Computed values

Zr4Se3Te5 (Pm), sheet, 2-layer by r2SCAN+D3(BJ) → WF 5.00 eV
La2Pt4Ga3Al (P-4m2), neutral Pt-on-Ga antisite defect (PtGa) (4-fold site), 30-atom supercell, elemental reference states by r2SCAN+rVV10 → E_f 0.60 eV
L21 FeCo2Ga, substitutional Ni impurity at the Co site (NiCo), on 1 of 16 sublattice sites by PBEsol → electronic DOS in a window of about ±0.4 eV centered on the Fermi energy 0.577 states/eV per atom, spin polarization near EF -29.62 %, total spin moment ms of the cell 40.52 μ_B, maximum local spin moment 2.786 μ_B
Nb2CoAl3, (10-10) film, roughly 13 angstroms thick, using the ordered phase's crystallographic axes, outermost aluminum atoms replaced by ruthenium by HISS → electronic DOS in a window of about ±0.2 eV centered on the Fermi energy 0.545 states/eV per atom
Hf2Zr2Al3 (Cmmm), neutral Al-site vacancy (VAl), 28-atom supercell, elemental reference states by r2SCAN+SOC (remark: doubtful: it includes the strain energy of another functional's geometry) → E_f 3.11 eV
SnSeTe(010) slab (Pnma), 8.0-Å-thick slab by HSE06 (remark: doubtful: this k-mesh is coarse for a metal) → ionization potential 5.20 eV
VCr8 (I4/mmm) by r2SCAN → calculated band gap 0.00 eV
SrSnP2O8 (P-3), neutral Cu interstitial (Cu_i), 36-atom supercell, elemental reference states by optB86b-vdW (remark: doubtful: it includes the strain energy of another functional's geometry) → E_f 2.96 eV
HfTaB4(11-20) slab (P6/mmm), 7.8-Å-thick slab by PBEsol → WF 4.93 eV
Rh3CuAl2 (P4/mmm), neutral Cu-site vacancy (VCu), 24-atom simulation cell by r2SCAN → mean outward displacement of first-shell atoms from the defect site -0.032 Å, largest atomic shift in the host crystal 0.082 Å
SrCaMgAsSb (Cmc21), (110) surface, 8.7 Å film by revTPSS → ionization potential 3.09 eV
VPd7(100) slab (I4/mmm), 5.8-Å-thick slab by r2SCAN → WF 4.83 eV
ScPdAu4 (C2/m) by r2SCAN+D3(BJ)-ATM → ΔHf -0.51 eV atom⁻¹
Pt7Ag4(001) slab (C2/m), 20.1-Å-thick slab by SG4 → electronic DOS in a window of about ±0.2 eV centered on the Fermi energy 0.860 states/eV per atom
thortveitite-type Y2Si2O7, substitutional Nb impurity at the Si site (NbSi), on 1 of 6 sublattice sites by PBEsol+DMFT → highest long-lived on-site d-electron moment in the paramagnetic (PM) phase 0.866 μ_B, largest instantaneous d-shell magnetic moment 1.501 μ_B
BaMnFeP2(100) slab (I-4m2), 7.6-Å-thick slab by PBEsol → net magnetic moment μ 0.63 μ_B/atom
Nd2Fe2O3Se2 (I4/mmm) by HSE06 → maximum local spin moment 3.284 μ_B
MnAl2(010) slab (Fddd), 7.9-Å-thick slab by PET-OMat-S (machine-learned potential) → surface formation energy 1.95 J/m^2
TeSe2 (R-3m), sheet, 1-layer by rVV10 → calculated minimum direct band gap 1.054 eV
Mg4Pd3 (R-3), neutral Mg-site vacancy (VMg) (next to 2 Mg and 6 Pd), 28-atom simulation cell by r2SCAN+SOC → electronic DOS in a window of about ±0.4 eV centered on the Fermi energy 0.376 states/eV per atom
LaPdIn4 (P21/m), Ga substituting for In (6-fold site), 1 in 16 by PBEsol → electronic DOS in a window of about ±0.4 eV centered on the Fermi energy 0.377 states/eV per atom
ZnTiSiO5 (Cc), substitutional Bi impurity at the Si site (BiSi), on 1 of 4 sublattice sites by TASK → total spin moment ms of the cell 1 μ_B, maximum local spin moment 0.209 μ_B
MoGaO4 (I41md) by HSE06 → maximum local spin moment 0.900 μ_B
NbW2S3Te3 (Cm), substitutional Se impurity at the S site (SeS) (site 2 of 3), on 1 of 9 sublattice sites by HSE06 (remark: doubtful: it includes the strain energy of another functional's geometry) → substitution energy 0.38 eV
MnFe2PtNi4 (Amm2) by HSE06 → net magnetic moment μ 1.77 μ_B/atom
HfNiGa (P-62m) by r2SCAN+SOC → electronic DOS in a window of about ±0.2 eV centered on the Fermi energy 0.280 states/eV per atom
Sr3In2As4 (C2/m) by SevenNet-l3i5 (machine-learned potential) → G_VRH 17.04 GPa, Young's modulus (Voigt–Reuss–Hill average) 43.21 GPa, Hill-averaged Poisson ratio 0.268, longitudinal wave speed cL in a polycrystal 3.420 km/s, S-wave velocity of the polycrystalline material 1.927 km/s, θD from the mean sound velocity 201.4 K
MgTi2C (R-3m), (11-20) surface, 9.2 Å film by r2SCAN → electronic DOS in a window of about ±0.2 eV centered on the Fermi energy 0.815 states/eV per atom
YMoN3 (P21/m), (110) surface, 6.0 Å film by PBEsol → calculated minimum direct band gap 1.611 eV
CaMg2Cu2 (I4/mmm) by PET-MAD-S 1.6 (machine-learned potential) → G_VRH 21.59 GPa, Young's modulus (Voigt–Reuss–Hill average) 56.53 GPa, elastic constant C11 65.89 GPa, elastic constant C12 42.72 GPa, elastic constant C13 37.28 GPa, elastic constant C33 78.92 GPa
YHfNi (P4/nmm), neutral interstitial Y (Y_i), 24-atom simulation cell by r2SCAN (remark: doubtful: a label or description may not fit the structure that was computed) → largest atomic shift in the host crystal 2.251 Å
Ni2AuIn2 (P4/mbm) by BEEF-vdW (remark: doubtful: it includes the strain energy of another functional's geometry) → ΔHf -0.09 eV atom⁻¹